DFT results

1. TiO2 in the rutile structure with Hf occupying 1 of the Ti sites in 8 formula units, (110) film, +2% biaxial strain, space group C2/m, ideal rutile axes with a ≤ b: r²SCAN+rVV10 (remark: this method missed its lab check; functionals disagree on whether it's polar; for one orientation of the dopants; its symmetry isn't settled; r2SCAN+rVV10 missed a lab check of how strain shifts anatase's soft mode; undoped rutile TiO2 comes out much too soft) soft-mode frequency along the a axis 26 cm-1, b-axis soft-mode frequency 26 cm-1, frequency of the c-polarised soft phonon 14 cm-1, soft-mode fraction of the ionic dielectric constant along a 0.77, relative contribution of the soft mode to the lattice dielectric constant along b 0.77, soft-mode share of the c-axis lattice permittivity 0.96
2. Ge(100)-(2×1), with one OH and one H on each dimer, and every OH on the same side of the row, reaction O-H* + SiH3(NiPr2) → O-SiH3* + HNiPr2 (first ligand exchange), 1.28 nm² cell: ωB97M-V//r²SCAN+rVV10 (remark: r2SCAN+rVV10 missed its lab check on barriers; a higher saddle may lie on the way) activation barrier from the adsorbed state 0.60 eV, saddle-point energy relative to the separated reactants -0.18 eV
3. reaction Ru(C6H6)(chd)* → Ru(cyclo[CH2CHCHCHCHCH])(C6H6)* + H* on Ru(0001) precovered with 5.0 O per nm², 1.59 nm² cell, chd: 1,3-cyclohexadiene: harmonic transition-state theory on rev-vdW-DF2 (remark: this method missed its lab check on clean surfaces' barriers; may be too fast, as any rise to the separated fragments isn't counted) log10 of the forward rate coefficient in s⁻¹ at 200 °C -0.2, log10 of the forward rate coefficient in s⁻¹ at 300 °C 2.0, log10 of the forward rate coefficient in s⁻¹ at 400 °C 3.6
4. a-Ga2O3, O atom (of a hydroxyl; neighbours Ga at 1.88 Å (which has 4 O), Ga at 1.99 Å (5 O); H at 0.983 Å; 0.98 Å from the defect) at interstitial H (charge +1; as a hydroxyl; nearest metals Ga at 2.4 Å, Ga at 2.5 Å, Ga at 2.7 Å, Ga at 3.1 Å and Ga at 3.3 Å): HSE06 ΔSCF on r²SCAN geometries (remark: a learned potential made the glass; includes a lasting rearrangement of the glass; without the cell's charged background, about 0.2 eV higher per unit of positive charge) O 1s core-level binding energy shift relative to the O average in the defect-free film 1.26 eV
5. HCHO(ads) → CH2(ads) + O(ads) on NiAl(110) with mixed Al/Ni termination: rev-vdW-DF2 C–O distance in the transition state, breaking bond 2.08 Å, rigid-slab imaginary frequency at the first-order saddle point, given as a positive number 322 cm-1, transition-state net Bader charge of the adsorbate -1.55 e, ZPE difference between transition state and initial state -0.08 eV
6. single gas-phase pair of neutral Si and Ti atoms, lowest potential curve found, separated-atom asymptote set to zero: scalar-relativistic ωB97M-V (remark: not checked against measurements) interaction energy ΔE_int at 0.15 Å 10704.9 eV, interaction energy ΔE_int at 0.2 Å 6125.4 eV, interaction energy ΔE_int at 0.25 Å 3881.6 eV, interaction energy ΔE_int at 0.3 Å 2663.6 eV, interaction energy ΔE_int at 0.35 Å 1828.6 eV, interaction energy ΔE_int at 0.4 Å 1280.5 eV
7. aqueous reaction with reactants H2O and Hf(OH)3(NH2) and products NH3 and Hf(OH)4, 1 mol dm⁻³ in pure water, undissociated forms, no explicit solvent: ωB97M-V/SMD//B3LYP-D4 (remark: checked against only a few measurements) change in Gibbs energy on reaction at 25 °C -81.3 kJ/mol, reaction electronic energy -55.3 kJ/mol
8. 4H-SiC [#186], cobalt atom occupying a silicon lattice site, Wyckoff 2b site, 4-fold coordinated by C, mean neighbour distance 1.89 Å: DD-RSH-CAM (remark: this method missed its lab check on levels) zero-phonon line for hole capture in charge state -2 1.83 eV, relaxation energy E_rel (hole capture, initial charge -2) 0.32 eV, avg. phonon energy (h⁺ capture at q = -2) 93 meV, S (Huang–Rhys, lower bound) for h⁺ capture at q = -2 3.4, classical barrier height E_b for nonradiative h⁺ capture at q = -2 1.79 eV, vertical emission energy for radiative hole capture by the -2 state 1.51 eV